Calculated properties

SevenNet-0 (machine-learned potential) gives cubic zirconia a lowest optical phonon frequency at Γ (imaginary shown as negative) of 189.2 1/cm.
GGA-PBE gives ordered Sc0.5In0.5N (#166) (+2% equibiaxial strain in (10-10)) a lowest optical phonon frequency at Γ (imaginary shown as negative) of 101.9 1/cm.